Simulation summary

Cd5ZnS5Se (#8) was studied in HSE06@PBE, where its calculated Eg (direct) equals 1.928 eV.

TiPt2S5Se (#156) ((0001) biaxial strain, ε∥ = +2%, ε⊥ = 0) was studied in N12, where its calculated Eg (direct) equals 0.264 eV.

In experiments on unstrained GaS (P63/mmc), the smallest direct gap is 2.83 eV (single crystal, 298 K, peak position, possibly excitonic, reflection peak). Within TASK, β-GaS (P63/mmc) (+2.25% shear strain between [11-20] and [1-100]) is found to have a calculated Eg (direct) of 3.153 eV.

Measurements on unstrained CdSnO3 (ilmenite, R-3) find a band gap of 3.07 eV. Within DFT-HSE06, ilmenite CdSnO3 (R-3) (+2% uniaxial strain along [11-20]) is found to have a calculated Eg (direct) of 2.818 eV, a strain energy per atom of 2.949 meV per atom and a uniaxial stress σ (positive in tension) of 3.699 GPa.

Within DFT (LDA), HfGeO4 (#65) is found to have a calculated Eg (direct) of 1.493 eV.

Within HSE03, Pt4Cu2Se3S3 (#156) (remark: doubtful) is found to have a calculated Eg (direct) of 0.685 eV.

Within DFT-HSE06, Ba3Sn2O7 (#65) (-2.4% (100) biaxial strain) is found to have a calculated Eg (direct) of 3.767 eV.

Within DFT-r2SCAN, zinc-blende SiGe (under uniaxial strain of -3.6% in the [001] direction, other dimensions fixed) is found to have a calculated Eg (direct) of 2.354 eV.

Within DFT-PBEsol, Sc4In2GaN7 (#107) (+2.4% [001] uniaxial strain) (remark: doubtful: the gap is so narrow that the bands may be crossed or inverted) is found to have a calculated Eg (direct) of 0.241 eV.

Within HSE12s, a 2D form of GeSb2Se4 is found to have a calculated Eg (direct) of 0.609 eV.

C4H9NO2S (#2) was studied in r2SCANh, where its calculated Eg (direct) equals 5.672 eV.

Within HSEsol, CsLaSTe (#160) is found to have a calculated Eg (direct) of 2.745 eV.